We ran rVV10 on tetragonal carbon dioxide (space group P4_2/mnm) (starting from the P41212 structure) and found that its energy relative to the P42/mnm structure is 0.00 meV/atom.